Simulation summary

When the In_Ga-Li_Ga associate in alpha-gallium(III) nitride (charge -2, Cs symmetry, local vibrational mode: the 3rd highest of 9, mostly of atoms other than the defect's Li) is calculated with PBEsol at r2SCAN's lattice (remark: may lie within the host's longitudinal optical band), the harmonic frequency is 726 cm⁻¹.
When the band of the bend of OH bonded to Si (mixed with the Si-O stretch of OH bonded to Si; one mode per cell) at the reacting site after the step O-HfCl3* + H2Se → O-HfCl2(SeH)* + HCl (earlier: HfCl4 binds at O-H and loses Cl as HCl) on hydroxylated α-cristobalite SiO2(101) (single silanols, 4.9 OH/nm²) (computational cell 1.6 nm² in area) is calculated with r2SCAN+rVV10 (remark: such values missed their lab check in r2SCAN+rVV10; the product may have lower forms), the harmonic vibrational frequency is 1006 cm⁻¹.
We ran DFT (PBEsol) on the band of the symmetric N-H stretch of weakly hydrogen-bonded NH2 bonded to Si (3 modes per cell) at the reacting site before the step N-H* + Mo(NtBu)2(NMe2)2 → N-Mo(NtBu)2(NMe2)* + HNMe2 on β-Si3N4(0001) surface terminated with 6.0 NH2 and 6.0 NH per nm² (computational cell 1.5 nm² in area) (remark: such values missed their lab check in r2SCAN+rVV10) and found that its intensity-weighted mean harmonic frequency is 3366 cm⁻¹.
We ran r2SCAN+rVV10 on a gain peak (mostly the O-H stretch of hydrogen-bonded OH bonded to three Al; the lower in wavenumber of 2 such) in the infrared difference spectrum (after less before, reacting groups only, field normal to the surface, 20 cm-1 line width) of the step O-H* + HfCl4 → O-HfCl3* + HCl on hydroxylated α-Al2O3(1-102) surface with 4.1 terminal and 4.1 bridging OH groups per nm² (computational cell 1.2 nm² in area) (remark: such values missed their lab check in r2SCAN+rVV10; the product may have lower forms) and found that its harmonic vibrational frequency is 2707 cm⁻¹.
We ran r2SCAN meta-GGA on the N_O-S_O associate in zincite (zinc(II) oxide) (charge -1, C1 symmetry, local vibrational mode: the 3rd highest of 4) (remark: its lab check passed, but had no case like this) and found that its harmonic frequency is 634 cm⁻¹ and its ν̃_harm (¹⁴N → ¹⁵N at the defect's N) is 617 cm⁻¹.
We ran r2SCAN+rVV10 on the band of the W-F stretch of F bonded to Ru and W (the higher in wavenumber of 2 such; one mode per cell) at the reacting site before the step WF5* → WF4* + F* (earlier: WF6 dissociates at its bond to F) on pristine Ru(0001) (computational cell 1.0 nm² in area) (remark: such values missed their lab check in r2SCAN+rVV10) and found that its harmonic vibrational frequency is 437 cm⁻¹.
When the band of the bend of OH bonded to two Hf (the 4th highest in wavenumber of 7 such; one mode per cell) at the reacting site after the step O-HfCl3* + H2O → O-HfCl2(OH)* + HCl (earlier: HfCl4 binds at O-H and loses Cl as HCl) on amorphous HfO2 with 6.7 OH/nm² (computational cell 1.2 nm² in area) is calculated with r2SCAN+rVV10 (remark: such values missed their lab check in r2SCAN+rVV10; one small patch, and a learned potential made the glass; the product may have lower forms), the harmonic vibrational frequency is 808 cm⁻¹.
We ran PBEsol at r2SCAN's lattice on the Ca_Y-N_O associate in cubic yttrium(III) oxide (charge +2, C1 symmetry, local vibrational mode: the only one, mainly a stretch of O-N) (remark: its lab check passed, but had no case like this) and found that its harmonic frequency is 1382 cm⁻¹.
When the Be_Ga-H_i associate in zinc-blende gallium(III) antimonide (charge 0, C3v symmetry, local vibrational mode: the 2nd highest of 4, 2-fold degenerate) is calculated with r2SCAN meta-GGA (remark: less sure, as it changed much with one k-point), the harmonic frequency is 483 cm⁻¹.
When the band of the antisymmetric N-H stretch of weakly hydrogen-bonded NH2 bonded to Al (2 modes per cell) at the reacting site before the step N-H* + N-Hf(NH2)3* → (N)2Hf(NH2)2* + NH3 (earlier: HfCl4 binds at N-H and loses Cl as HCl, then NH3 replaces the grafted group's Cl with NH2, releasing HCl (three times)) on AlN(10-10), with one NH2 on each top Al and one H on each top N (0.9 nm² cell) is calculated with DFT (PBEsol) (remark: another conformer than in r2SCAN+rVV10), the intensity-weighted mean harmonic frequency is 3471 cm⁻¹.
We ran r2SCAN+rVV10 on a gain peak (mostly the symmetric Ge-H stretch of GeH3 bonded to Ge) in the infrared difference spectrum (after less before, reacting groups only, field normal to the surface, 20 cm-1 line width) of the step Ge2H6(g) → GeH3* + GeH3* (at the two atoms of one dimer (bare Ge and bare Ge)) on Ge(001)-(2×1) surface terminated with hydrogen except at the reaction site (computational cell 2.6 nm² in area) (remark: the product may have lower forms) and found that its harmonic vibrational frequency is 2118 cm⁻¹.
We ran DFT (PBEsol) on the band of the antisymmetric deformation of CH3 bonded to Mo and Si (the higher in wavenumber of 2 such; 2 modes per cell) at the reacting site after the step SiHMe3 → SiMe3* + H* on pristine Mo(110) (computational cell 1.1 nm² in area) (remark: such values missed their lab check in r2SCAN+rVV10; the product may have lower forms) and found that its intensity-weighted mean harmonic frequency is 1404 cm⁻¹.
We ran r2SCAN meta-GGA on a defect pair of silicon-site magnesium and silicon-site vanadium in 4H-carborundum (4H polytype, charge 0, Cs symmetry, local vibrational mode: the 3rd highest of 3, mostly of atoms other than the defect's Mg, in a phonon gap) (remark: its lab check passed, but had no case like this; a nearby empty level may soften the modes too much) and found that its harmonic frequency is 653 cm⁻¹, its harmonic vibrational frequency (96-site supercell, single k-point) is 659 cm⁻¹ and its harmonic frequency with ²⁶Mg replacing ²⁴Mg at the defect's Mg site is 652 cm⁻¹.
When a gain peak (mostly the Si-H stretch of SiH bonded to three Si) in the infrared difference spectrum (after less before, reacting groups only, field normal to the surface, 20 cm-1 line width) of the step SnH4(g) → SnH3* + H* (at two bonded surface atoms (bare Si and bare Si)) on (110)-oriented silicon with hydrogen surface termination outside the reaction site (computational cell 1.3 nm² in area) is calculated with r2SCAN+rVV10 (remark: the product may have lower forms), the harmonic vibrational frequency is 2162 cm⁻¹.
When the band of the O-H stretch of hydrogen-bonded OH bonded to two Zr (one mode per cell) at the reacting site before the step O-HfCl3* + H2O → O-HfCl2(OH)* + HCl (earlier: HfCl4 binds at O-H and loses Cl as HCl) on hydroxylated monoclinic ZrO2(-111), with 4.5 bridging OH per nm² (1.3 nm² cell) is calculated with r2SCAN+rVV10 (remark: such values missed their lab check in r2SCAN+rVV10), the harmonic vibrational frequency is 3635 cm⁻¹ and the harmonic frequency with H replaced by D is 2646 cm⁻¹.
When the P_In-v_In associate in ZB indium(III) phosphide (charge -1, Cs symmetry, local vibrational mode: the 6th highest of 10 found about its light atoms, mostly of atoms other than the defect's P, in a phonon gap) is calculated with r2SCAN meta-GGA (remark: its lab check passed, but had no case like this; further local modes may be missing), the harmonic frequency is 274 cm⁻¹.
When the O_As-Si_Ga associate in zinc-blende gallium(III) arsenide (charge +2, Cs symmetry, local vibrational mode: the 2nd highest of 4) is calculated with r2SCAN meta-GGA, the harmonic frequency is 394 cm⁻¹, the harmonic vibrational frequency (64-site supercell, single k-point) is 397 cm⁻¹, the ω_harm (defect ²⁸Si → ³⁰Si) is 384 cm⁻¹ and the ω_harm (¹⁶O→¹⁸O at defect O) is 393 cm⁻¹.
We ran r2SCAN+rVV10 on the band of the bend of OH bonded to two Zn (mixed with the bend of OH bonded to Ga and In; the lower in wavenumber of 2 such; one mode per cell) at the reacting site before the step O-H* + O-AlMe2* → (O)2AlMe* + CH4 (earlier: AlMe3 monomer binds at O-H and loses Me as CH4) on amorphous InGaZnO4 with 6.9 OH/nm² (computational cell 1.2 nm² in area) (remark: such values missed their lab check in r2SCAN+rVV10; one small patch, and a learned potential made the glass; noisy force constants) and found that its harmonic vibrational frequency is 784 cm⁻¹ and its harmonic frequency with H replaced by D is 573 cm⁻¹.
We ran RPBE at r2SCAN's lattice on the Al_Sn-N_O associate in rutile stannic oxide [P42/mnm] (charge +4, C1 symmetry, local vibrational mode: the 2nd highest of 6 found about its light atoms, an asymmetric O-N-O stretch) (remark: its lab check passed, but had no case like this; the defect has a further local mode, which wasn't calculated) and found that its harmonic frequency is 1128 cm⁻¹.
When a gain peak (mostly the C-O stretch of CO bonded to Ru) in the infrared difference spectrum (after less before, reacting groups only, field normal to the surface, 20 cm-1 line width) of the step Ru(dmbd)(CO)3 → Ru(dmbd)(CO)2* + CO* (dmbd = 2,3-dimethylbutadiene) on pristine Al(111) (computational cell 1.1 nm² in area) is calculated with r2SCAN+rVV10 (remark: such values missed their lab check in r2SCAN+rVV10; the product may have lower forms), the harmonic vibrational frequency is 2013 cm⁻¹.